PBE+D3(BJ) predicts that W3ZrS4Se4 (P-6m2) has an electronic DOS in a window of about ±0.4 eV centered on the Fermi energy of 0.233 states/eV per atom.